Within vdW-DF3-opt1, La(Y) in YNi₃Si₂ (P6₃/mmc) (16.7% La-doped) (remark: doubtful: differences from other cells or methods may come from unequal k-meshes, smearings or other settings) is found to have a density of states within about 0.4 eV of the Fermi level of 0.596 states/eV per atom. V substituting for Ta (site 1 of 3) in Ta6MoC7 (C2/m) (1 in 18) was studied in hybrid DFT (HSE06), where its substitution energy equals 0.55 eV. Within OFR2, V(Pd)× (site 1 of 4) in MgFe₂Pd₉ (P4/mmm) (48 atoms per supercell) is found to have a density of states within about 0.4 eV of the Fermi level of 0.829 states/eV per atom, a spin polarisation near the Fermi level of -26.32 %, a net spin moment of the cell of 33.76 μB and a largest spin moment on one atom of 3.296 μB. Within DFT (PBEsol), TiNiCuAl (F-43m) (remark: without LO-TO splitting) is found to have a highest zone-center phonon frequency of 313 cm⁻¹. Within DFT (r2SCAN), Ga2BN2As (Imm2) is found to have a volume of 12.2 Å³ per atom. The (001) surface of CdAs2 (P41212) (15.5 Å film) was studied in DFT (LDA), where its calculated smallest direct gap equals 1.095 eV. Oᵢ× in Sn₂Si₄CGe₅ (R3) (24 atoms per supercell) was studied in BEEF-vdW, where its density of states within about 0.4 eV of the Fermi level equals 0.107 states/eV per atom. YRu₄P₂(001) (P4₂/mnm) (d_slab = 5.6 Å) was studied in HSE12s, where its work function equals 4.42 eV. Within HSE12, Zr₂CoNi(010) (P2₁/m) (d_slab = 8.0 Å) (remark: doubtful: it includes the strain energy of another functional's geometry) is found to have a surface energy of 2.04 J/m². Within hybrid DFT (HSE06), Ti₃AsSe₃(0001) (P6₃/m) (d_slab = 8.8 Å) (remark: doubtful: it includes the strain energy of another functional's geometry) is found to have a surface energy of 0.95 J/m². Within r²SCAN+SOC, Ti₂GeN(112̄0) (R3̄m) (d_slab = 4.5 Å) is found to have a density of states within about 0.2 eV of the Fermi level of 0.717 states/eV per atom. Within evGW@r²SCAN, GaAl₂PSb₂ (Imm2) is found to have a calculated band gap of 1.39 eV. Within DFT (LDA), Pb(Ge) in YFeGe (I4/mmm) (1 of 10 replaced) is found to have a density of states within about 0.4 eV of the Fermi level of 0.751 states/eV per atom, a net spin moment of the cell of 0.020 μB and a largest spin moment on one atom of 0.003 μB. Bi substituting for W (site 3 of 3) in HfW3N2 (P4mm) (16.7% Bi) was studied in hybrid DFT (HSE06), where its density of states within about 0.4 eV of the Fermi level equals 0.287 states/eV per atom. C substituting for N (next to 3 Al and 1 Sc) in ScGaAlN3 (P63mc) (1 in 18) was studied in DFT (r2SCAN), where its net spin moment of the cell equals 1 μB and its largest spin moment on one atom equals 0.522 μB. Within DFT (PBEsol), Zn substituting for Ga in Sr3Ga2As4 (C2/m) (1 in 6) is found to have a density of states within about 0.4 eV of the Fermi level of 0.210 states/eV per atom. Within DFT (r2SCAN), Sr₂CaAg₃(101̄0) (P3̄m1) (d_slab = 9.3 Å) is found to have a mean distance to the nearest neighbour of 3.088 Å, a distance between the film's outermost nuclei of 8.590 Å and a shortest distance between two atoms of 2.986 Å. Within DFT (PBEsol), AmBi (R3̄m) is found to have a largest spin moment on one atom of 6.327 μB. Within DFT (PBEsol), Ti4Ag2Al9Fe (Cm) (close pair) (remark: doubtful) is found to have an interaction energy of the pair (negative for attraction) of 0.486 eV. Within DFT (PBEsol), BaSc₂As₂(100) (I4/mmm) (d_slab = 6.6 Å) is found to have a density of states within about 0.2 eV of the Fermi level of 1.252 states/eV per atom. Within MS-PBEl, V(Rh)× in RuRh₃ (Pm3̄m) (32 atoms per supercell) is found to have a density of states within about 0.4 eV of the Fermi level of 1.205 states/eV per atom. HfRhAs (Pnma) was studied in PET-OMAD-S (machine-learned potential), where its lowest optical phonon at the zone centre (negative if imaginary) equals 85.06 cm⁻¹. Within hybrid DFT (HSE06), Y₃PbC (Pm3̄m) is found to have a calculated band gap of 0.00 eV. Zr3C2O (C2/m) was studied in HISS, where its calculated band gap equals 0.00 eV.